Computed values

ZrHfSi4 [P-1] by DFT-PBEsol => bulk elastic modulus 137 GPa
Fe6Co2PdPtNi6 [Fmm2] by EAM (force field) => bulk elastic modulus 154 GPa
Al4Rh2CoMn [I4mm] by MACE-MPA-0 (machine-learned potential) => bulk elastic modulus 150 GPa
ZrSc2O [Cmmm] by DFT-HSE06 => bulk elastic modulus 103 GPa
AlNiP [F-43m] by DFT-PBEsol => bulk elastic modulus 147 GPa
PtCoSi [F-43m] by DFT-PBEsol => bulk elastic modulus 222 GPa
MoPt5Cu4 [P4/mmm] by EAM (force field) => bulk elastic modulus 194 GPa
MnTlAsI6 [P312] by PET-OMat-S (machine-learned potential) => bulk elastic modulus 13 GPa
Rh2ThB2C [I4/mmm] by MACE-MPA-0 (machine-learned potential) => bulk elastic modulus 193 GPa
AuRb2Cs3Sb2 [R-3m] by DFT-PBEsol => bulk elastic modulus 15 GPa
Ni7Ge [P-6m2] by PET-OMat-S (machine-learned potential) => bulk elastic modulus 190 GPa
La2Ca4As3O2 [I4/mmm] by SevenNet-0 (machine-learned potential) => bulk elastic modulus 59 GPa
Al2CuAu4Mg [R-3m] by DFT-PBEsol => bulk elastic modulus 134 GPa
Al3BNP3 [Cm] by PET-OMAD-S+D3(BJ) (machine-learned potential) => bulk elastic modulus 109 GPa
Li2BaSiSTe3 [Cm] by DFT-r2SCAN => bulk elastic modulus 29 GPa
Ti2CAs [P63/mmc] by PET-MAD-S 1.6 (machine-learned potential) => bulk elastic modulus 158 GPa
Al2Co5Ti3 [P4/mmm] by SevenNet-0 (machine-learned potential) => bulk elastic modulus 160 GPa
HfScMg [P4/nmm] by PET-OMat-S (machine-learned potential) => bulk elastic modulus 58 GPa
NiMg6O8 [Fm-3m] by DFT-HSE06 => bulk elastic modulus 156 GPa
LaNiN [P42/mmc] by DFT-PBEsol => bulk elastic modulus 138 GPa
CaCsHCl2 [P4/mmm] by HISS => bulk elastic modulus 27 GPa
Cu10Ni3Co3 [Cmmm] by EAM (force field) => bulk elastic modulus 129 GPa
Ga4NPAs2 [I-42m] by DFT-PBEsol => bulk elastic modulus 90 GPa
SrBaNaO6I [F-43m] by MACE-MPA-0 (machine-learned potential) => bulk elastic modulus 78 GPa
NiPtCo4Fe6 [P4mm] by SevenNet-0 (machine-learned potential) (remark: doubtful: it relaxed to a cell whose proportions differ from the given one's by over 8%) => bulk elastic modulus 110 GPa
CaPbTe2 [P4/mmm] by DFT-r2SCAN => bulk elastic modulus 41 GPa
Ir2Nb [I41/amd] by PET-OMat-S (machine-learned potential) => bulk elastic modulus 280 GPa
Ga7AlIn2Au6Ca4 [I-42m] by PET-OMat-S (machine-learned potential) => bulk elastic modulus 65 GPa
In3Ga4P7 [R3m] by GFN1-xTB (tight binding) => bulk elastic modulus 71 GPa
Ti3Se2 [I4/mmm] by rVV10 => bulk elastic modulus 58 GPa
Ni2SrBa3O8 [Amm2] by PET-OMat-S (machine-learned potential) => bulk elastic modulus 84 GPa
Ti4CoPd [P4/mmm] by DFT-PBEsol => bulk elastic modulus 157 GPa